First-principles data

Calculations on the Os-Ir compound OsIr (P-6m2, No. 187) with DFT (r2SCAN) yield a compression modulus of 406 GPa. Calculations on Ni₉Si₂As (P4/mmm, No. 123) with DFT (r2SCAN) yield a compression modulus of 229 GPa.